Task: estimate the r2SCAN+rVV10 result for Y-doped monoclinic ZrO2 (P21/c) with Y on 6.25% of cation sites and charge-compensating vacancies on 1.56% of O sites (clamped to the polar phase's (001) plane at -2% biaxial strain, in its own lowest orientation, one quasi-random Zr30Y2O63 cell) (remark: not checked against measurements).
Answer: energy difference from the polar Pca2_1 film, E − E_film(Pca2_1) -10.1 meV per formula unit

Q: What does scalar-relativistic r2SCAN give for an isolated pair of neutral Mo and Ba atoms (lowest electronic state found, the interaction energy over the bare nuclei's repulsion) (remark: not checked against measurements)?
A: The V(r)/[Z₁Z₂e²/(4πε₀r)] at a separation of 2.4 Å is -1.2e-05 and the V(r)/[Z₁Z₂e²/(4πε₀r)] at a separation of 2.6 Å is -3.7e-05.

Task: estimate the transition-state theory on optB88-vdW//r2SCAN+rVV10 result for the reaction GeCl4 → GeCl3* + Cl* (opening one of the surface's Si-O bonds) on dried amorphous SiO2, with strained, exposed Si and 1.4 free OH per nm² (1.45 nm² cell, gas at 10 Pa) (remark: r2SCAN+rVV10 missed its lab check on sticking probabilities; one patch of a glass that a learned potential made; the slab has a lower form; with estimated vibrations).
Answer: decadic logarithm of the rate coefficient in s⁻¹ for reaction out of the adsorbed state at 250 °C 6.1

Task: estimate the r2SCAN-D4//ωB97M-V result for the gas-phase reaction cyclo[CH2CH2CH2CH2CH2CH2] → cyclo[CH2CH2CH2CH2CHCH] + H2 (remark: the same calculation in ωB97M-V missed its lab check on main-group barriers).
Answer: ΔH‡(298 K), single step 480.6 kJ mol⁻¹

Task: estimate the HSE06 on r2SCAN geometries result for an O atom (bonded to 4 In; 3.93 Å from the defect) at interstitial H (charge +1; as a hydroxyl; nearest metals In at 2.6 Å, In at 2.7 Å, Zn at 2.9 Å, In at 2.9 Å and In at 3.1 Å) in a-InGaZnO (In:Ga:Zn = 3:1:1) (remark: such values missed their lab check; a learned potential made the glass).
Answer: C_Q(¹⁷O) 2.56 MHz

Q: What does transition-state theory on rev-vdW-DF2//r2SCAN+rVV10 give for the reaction Ru(tmm)(CO)3 → Ru(tmm)(CO)2* + CO* (Ru(tmm)(CO)3 = tricarbonyl(trimethylenemethane)ruthenium) at a full inhibitor layer of aniline (bound by aniline → C6H6N* + ½ H2; 4.5 per nm²) on bare TiN(100) surface (1.78 nm² cell, gas at 10 Pa) (remark: not checked against measurements; from a constrained structure, not a true saddle; its electronic state is in doubt; the inhibitors move aside, over an unknown barrier; with estimated vibrations)?
A: The Arrhenius activation energy for reaction from the adsorbed state (250 °C) is 4.92 eV, the decadic logarithm of the rate coefficient in s⁻¹ for reaction out of the adsorbed state at 250 °C is -36.1 and the log10 of the reactive uptake coefficient at 250 °C is -51.4.

Q: What does PBE0-D3(BJ) give for gaseous ZrCl2(NH2)2?
A: The Zr-Cl bond distance, center to ligand is 2.363 Å, the Zr-N bond distance, center to ligand is 2.008 Å, the IAO charge on the central Zr is 1.40 e and the net Bader charge on the Zr center is 2.43 e.

Q: What does binary-encounter-Bethe (BEB) theory on Hartree-Fock orbitals with an ωB97M-V threshold give for gaseous MoMeF5 (name: pentafluoro(methyl)molybdenum) (remark: not checked against measurements; Hartree-Fock's electronic state may differ from DFT's)?
A: The electron-impact total ionization cross section (TICS) at 12 eV is 0.00307 Å², the electron-impact total ionization cross section (TICS) at 15 eV is 0.194 Å², the electron-impact total ionization cross section (TICS) at 20 eV is 1.01 Å², the electron-impact total ionization cross section (TICS) at 30 eV is 4.23 Å², the electron-impact total ionization cross section (TICS) at 50 eV is 7.91 Å² and the electron-impact total ionization cross section (TICS) at 70 eV is 9.53 Å².

Q: What does r2SCAN+rVV10 give for (0001)-oriented wurtzite AlN between shorted (001)-oriented platinum electrodes (8 cation planes thick, fcc Pt strained to fit the film, abrupt single-domain model) (remark: the same calculation in HSE06 missed its lab check)?
A: The electron Schottky barrier height with polarization pointing away from the interface is 3.45 eV, the electron barrier height for polarization directed toward the interface is 3.62 eV, the φBp at the interface where P points from the electrode into the film is 1.49 eV and the p-type SBH (polarization into the interface) is 1.31 eV.

Q: What does rev-vdW-DF2 give for the surface reaction CF3C(O)2CHC(CF3)O_ads → CHC(CF3)O_ads + CF3C(O)O_ads over Rh(111) (remark: this method missed its lab check)?
A: The forward barrier Ea,fwd, referenced to the adsorbed reactant is 0.37 eV.

Task: estimate the r2SCAN+rVV10 result for SiMe3(NMe2) adsorbed on a free monolayer of MoS2, with one top S in 16 missing (coverage 0.72 per nm², intact).
Answer: net Bader charge of the adsorbate 0.02 e and vacuum energy level shift on adsorption -0.28 eV

Q: What does r2SCAN+rVV10 give for the reaction NH3(g) → NH2* + H* (dissociative adsorption) at neighbouring atoms of two dimers in one row (bare Si and bare Si) on adsorbate-free Si(001)-(2×1) (2.36 nm² cell)?
A: The d(N–Si) at the TS (bond formed) is 1.83 Å, the d(H–Si) at the TS (bond formed) is 1.79 Å, the d(N–H) at the TS (bond cleaved) is 1.48 Å and the lower-bound estimate of the transition structure's imaginary frequency is 1268 cm-1.

Task: estimate the r2SCAN+rVV10 result for an adsorbed Mo monomer on ML 1T-SnS2 (remark: this method missed its lab check on metal adatoms; may depend on the cell and k-mesh; functionals disagree on its spin).
Answer: energy of adsorption from the free atom (negative for stable adsorption) -3.781 eV

Q: What does optB88-vdW//rev-vdW-DF2 give for *SiBrCl → *SiCl + *Br on Mo3Si(110) (Si-terminated) (remark: the same calculation in rev-vdW-DF2 missed its lab check)?
A: The forward barrier Ea,fwd, referenced to the adsorbed reactant is 0.28 eV.

Q: What does B2GP-PLYP-D3(BJ)//ωB97X-D3(BJ) give for electron-impact dissociative attachment of CuHF gas forming CuH and F⁻ (remark: not checked against measurements)?
A: The Eth (thermochemical, 0 K) is -0.52 eV.

Task: estimate the ωB97M-V//ωB97X-D3(BJ) result for gaseous ZrH4 (name: zirconium tetrahydride).
Answer: H(1s) character of the hole left by vertical ionisation 63 %, Zr(4d) character of the hole left by vertical ionisation 32 % and RMS radius of the vertically ionized orbital 1.8 Å